DFT results

crystal & symmetry & case & functional & remark & misfit volume per Te solute atom with respect to the pure host [Å3] \\
\hline
indium(III) phosphide & F-43m, #216 & ordered alloy formed by replacing 1 out of every 8 P atoms with Te, neutral In$_{8}$P$_{7}$Te supercell, space group F-43m & r²SCAN & good to about 1 Å³ & 24.2 \\